Calculations on Al4 Au1 Cu1 [No. 97] with DFT (PBEsol) yield a cell volume per atom of 16.0 Å3/atom.